Simulation summary

Within DFT-PBEsol, tetragonal molybdenum digermanide is found to have a density of states within about 0.4 eV of the Fermi level of 0.256 states/eV per atom.
Within hybrid DFT (HSE06), the (010) facet of IrIn$_2$BiO$_8$ [Cmmm] (thickness t = 3.5 Å) (remark: not the ground state) is found to have an electron affinity of 5.18 eV.
The (0001) surface of Rh3Al4 [R-3m] (13.4 Å film) was studied in SCAN+rVV10, where its theoretical band gap equals 0.00 eV.
Within DFT (r2SCAN), neutral interstitial B (B$_\text{i}$) in V$_8$Zn [I4/mmm] (Zn-rich limit, 27-atom supercell) is found to have a formation energy of 0.93 eV.
Within hybrid DFT (HSE06), the (001) surface of BeTlBr3 [C2/m] (10.8 Å film) is found to have a surface energy of 0.02 J/m².
Within BEEF-vdW, a neutral Mg interstitial (Mg$_\text{i}$) in Mg$_3$RuRh$_2$Sn$_3$ [P$\bar{6}$2m] (27-atom supercell, elemental reference states) (remark: doubtful: it includes the strain energy of another functional's geometry) is found to have a formation energy of 2.06 eV.
A neutral Se vacancy (next to 1 In) in YInSe3 [P3m1] (35-atom cell) was studied in M05-2X, where its theoretical widest gap near the Fermi level equals 4.445 eV and its theoretical gap between filled and empty levels equals 4.445 eV.
BeHg$_3$Te$_4$ [I$\bar{4}$2m] was studied in DFT (r2SCAN), where its formation energy equals -0.24 eV per atom.
Within rMS-RPBEl, SrTaIr$_2$Al [I$\bar{4}$m2] is found to have a density of states within about 0.4 eV of the Fermi level of 0.704 states/eV per atom.
Within hybrid DFT (HSE06), the (110) facet of MnO$_2$ (manganese dioxide) [I4/m] (thickness t = 6.9 Å) (remark: not the ground state) is found to have a mean distance to the nearest neighbour of 1.829 Å, a distance between the film's outermost nuclei of 5.978 Å and a shortest distance between two atoms of 1.800 Å.
Hf substituting for Nb (next to 8 Nb) in Nb3Ru [Fm-3m] (1 in 24) was studied in DFT-PBEsol (remark: doubtful: the k-mesh, or the interpolation on it, may be too coarse), where its density of states within about 0.4 eV of the Fermi level equals 0.623 states/eV per atom.
Within hybrid DFT (HSE06), a neutral O monovacancy (V$_\text{O}$) (site 2 of 4) in Mg$_2$ZnO$_3$ [Cmmm] (48-atom supercell, elemental reference states) (remark: doubtful: it includes the strain energy of another functional's geometry) is found to have a formation energy of 5.87 eV.
Within DFT (r2SCAN), Ta$_2$Nb$_9$ [C2/m] is found to have a volume of 18.0 Å³ per atom.
The (110) facet of ZrIr$_2$Zn [Fm$\bar{3}$m] (thickness t = 6.6 Å) was studied in rev-vdW-DF2, where its work function equals 4.75 eV.
Within DFT (r2SCAN), Ni$_2$B (dinickel boride) [I4/mcm] is found to have a density of states within about 0.4 eV of the Fermi level of 0.619 states/eV per atom.
Within optPBE-vdW, a neutral Ca interstitial (Ca$_\text{i}$) in ordered Sr$_{0.25}$Ca$_{0.75}$Pd [P4/mmm] (32-site supercell) is found to have a density of states within about 0.4 eV of the Fermi level of 0.345 states/eV per atom.
Within DFT (r2SCAN), the (110) facet of Ca$_2$Bi$_3$ [C2/m] (thickness t = 12.0 Å) is found to have a work function of 3.84 eV.
Within DFT (LDA), the (100) facet of Zr$_4$N$_5$ [I4/m] (thickness t = 14.4 Å) is found to have a density of states within about 0.2 eV of the Fermi level of 0.179 states/eV per atom.
The (100) facet of ordered In$_{0.8}$Ga$_{0.2}$P [I$\bar{4}$m2] (thickness t = 8.2 Å) was studied in DFT (r2SCAN), where its surface energy equals 0.73 J/m².
The (10-10) surface of Hf2GaN [P63/mmc] (11.0 Å film) was studied in hybrid DFT (HSE06), where its work function equals 3.92 eV.
Within rMS-RPBEl, Pd10Au2SbAs [I4/mmm] (remark: doubtful: it includes the strain energy of another functional's geometry) is found to have an energy of mixing from Pd5AuAs and Pd5AuSb in the P4/mmm structure of 8.915 meV/atom.
A Sn substitutional on Ga (Sn$_\text{Ga}$) in CaZn$_3$Ga [I4mm] (on 1 of 5 sublattice sites) was studied in HISS, where its density of states within about 0.4 eV of the Fermi level equals 0.320 states/eV per atom.
TaAg$_4$ [I4/m] was studied in r2SCAN+SOC, where its volume equals 17.1 Å³ per atom.
The (110) surface of V3Ni2 [I4/mmm] (5.3 Å film) was studied in DFT (r2SCAN), where its density of states within about 0.2 eV of the Fermi level equals 1.213 states/eV per atom.
Within DFT (r2SCAN), an Al substitutional on Pt (Al$_\text{Pt}$) (6-fold site) in Ba$_3$Pt$_7$Ga$_2$ [C2/m] (on 1 of 21 sublattice sites) is found to have a lattice constant a of 10.01 Å, a lattice constant b of 5.776 Å, a lattice constant c of 9.101 Å, a mean distance from the doped site to its 6 nearest neighbours of 2.737 Å and a change in volume per atom of -0.042 %.
A 2D sheet of Ge$_2$Bi$_2$Se$_5$ [P$\bar{3}$m1] (1-layer slab) was studied in r2SCAN+rVV10, where its electron affinity equals 4.77 eV.
ordered Ba$_{0.5}$Sr$_{0.5}$PdP [P$\bar{3}$m1] was studied in DFT-PBEsol, where its lowest optical phonon at the zone centre (negative if imaginary) equals 72.16 cm⁻¹.
Sr$_2$Pd$_2$Ag [P4/mbm] was studied in DFT (r2SCAN), where its lattice constant a equals 7.624 Å and its lattice constant c equals 4.249 Å.
NbNi2 [P63/mmc] was studied in DFT-PBEsol, where its density of states within about 0.4 eV of the Fermi level equals 1.335 states/eV per atom.
A neutral Mg vacancy in CsLiMgS2 [C2/m] (30-atom cell) was studied in DSH, where its theoretical widest gap near the Fermi level equals 2.998 eV, its net spin moment of the cell equals 2 μB and its largest spin moment on one atom equals 0.491 μB.
Within HISS, the (11$\bar{2}$0) facet of ordered Mg$_{0.4}$Cd$_{0.6}$S$_{0.2}$Te$_{0.8}$ [R3m] (thickness t = 4.5 Å) is found to have an electron affinity of 2.97 eV.
A Ge substitutional on Si (Ge$_\text{Si}$) (next to 6 Sc and 3 Zr) in ScZrSi [P31m] (on 1 of 18 sublattice sites) was studied in HSEsol, where its density of states within about 0.4 eV of the Fermi level equals 0.760 states/eV per atom.